{"formula": "RuNiGe2", "sg": "P4/mmm", "xc": "SevenNet-l3i5 (machine-learned potential)", "second-order elastic constant C44 [GPa]": 21.10, "polycrystalline Poisson's ratio ν (Hill average)": 0.438, "polycrystalline longitudinal sound velocity [km s⁻¹]": 4.520, "aggregate shear-wave velocity V_S [km s⁻¹]": 1.502, "θ_D^el [K]": 214.7}
{"formula": "tin monocarbide", "sg": "P-6m2", "xc": "rev-vdW-DF2", "mass density [g cm⁻³]": 5.743, "average distance from each atom to its closest neighbor [Å]": 2.079, "unit-cell parameter a [Å]": 3.601, "cell parameter along the c axis [Å]": 6.732, "avg. NN distance at the Sn site (3 neighbors) [Å]": 2.079}
{"formula": "wurtzite gallium monoarsenide", "sg": "P6_3mc", "xc": "DFT-PBE", "polycrystalline shear modulus in the Voigt-Reuss-Hill approximation [GPa]": 39.97, "aggregate Young's modulus Y (VRH) [GPa]": 98.39, "ΔE relative to the ZB phase [meV/atom]": 12.95, "measured": "GaAs (F-43m): shear modulus = 46.6 GPa, Young's modulus = 124 GPa"}
{"formula": "CoNi2Si6", "sg": "I4/mmm", "case": "+2% uniaxial strain along [100]", "xc": "GFN1-xTB (tight binding)", "volume [Å³/atom]": 14.5}
{"formula": "ordered Zr0.25Ti0.75O2", "sg": "C2/m", "case": "-2% biaxial strain in the (001) plane", "xc": "rigid-ion Morse (force field)", "energy difference ΔE with respect to the unstrained lattice [meV/atom]": 10.95, "average of the two in-plane principal stresses (tension taken as positive) [GPa]": -8.112}
{"formula": "HfTiMo2C4", "sg": "C2/m", "xc": "DFT (r2SCAN)", "volume [Å³/atom]": 10.8}
{"formula": "titanium(IV) oxide", "sg": "Fm-3m", "case": "on the lattice of ZrO2", "xc": "DFT-PBE", "calculated smallest valence-to-conduction band gap at the same k-point [eV]": 1.416, "measured": "unstrained TiO2 (anatase, I41/amd): smallest direct gap = 3.5 eV"}
{"formula": "Ru3Ga4", "sg": "C2/m", "xc": "DFT-PBEsol", "formation energy [eV atom⁻¹]": -0.04}
{"formula": "AlB2-type scandium diboride", "case": "at 6 GPa", "xc": "DFT-PBE", "in-plane ρ_0 × λ (⊥ c) [10⁻¹⁶ Ω m²]": 9.181, "ρλ along the c-axis [10⁻¹⁶ Ω m²]": 11.30}
{"formula": "Ta3CoPt2Al3", "sg": "P-62c", "xc": "DFT-PBE", "unit-cell parameter a [Å]": 6.936, "cell parameter along the c axis [Å]": 6.792}
{"formula": "HfWSe2Te2", "case": "nanosheet", "xc": "DFT (r2SCAN)", "average distance from each atom to its closest neighbor [Å]": 2.644, "out-of-plane distance between the outermost atoms [Å]": 3.442, "unit-cell parameter a [Å]": 3.655, "lattice parameter b [Å]": 6.324, "avg. NN distance at the W site (6 neighbors) [Å]": 2.676}
{"formula": "Fe2CoNi", "sg": "P4/mmm", "case": "+1% uniaxial strain along [001], other dimensions held", "xc": "PET-OMat-S (machine-learned potential)", "energy difference ΔE with respect to the unstrained lattice [meV/atom]": 0.788, "applied uniaxial stress (σ > 0 for tension) [GPa]": 2.204}
{"formula": "CaPbF4", "sg": "P4/mmm", "xc": "PET-MAD-S 1.6 (machine-learned potential)", "second-order elastic constant C44 [GPa]": 25.13, "polycrystalline Poisson's ratio ν (Hill average)": 0.327, "polycrystalline longitudinal sound velocity [km s⁻¹]": 4.497, "aggregate shear-wave velocity V_S [km s⁻¹]": 2.281, "θ_D^el [K]": 305.8}
{"formula": "Nb2Cu", "sg": "P4/mmm", "xc": "SevenNet-l3i5 (machine-learned potential)", "remark": "doubtful: it relaxed to a cell whose proportions differ from the given one's by over 8%", "formation energy [eV atom⁻¹]": 0.56}
{"formula": "MgScInC", "sg": "P-6m2", "xc": "SevenNet-l3i5 (machine-learned potential)", "remark": "without LO-TO splitting", "highest phonon wavenumber at q = 0 (without LO–TO splitting) [cm-1]": 489}
{"formula": "germanium(II) selenide", "case": "nanosheet, -1.5% biaxial strain in its plane", "xc": "DFT (LDA)", "energy difference ΔE with respect to the unstrained lattice [meV/atom]": 4.640, "mean normal membrane stress (tension positive) [N/m]": -1.259}